DFT results

Crystal & Symmetry & Theory & Mean Bader basin volume (Rb) [Å³] & Mean Bader basin volume (Hf) [Å³] & Mean Bader basin volume (S) [Å³] \\
\hline
orthorhombic HfRb₅S₄ & Pmmn & r2SCAN+rVV10 & 34.1 & 15.6 & 43.6 \\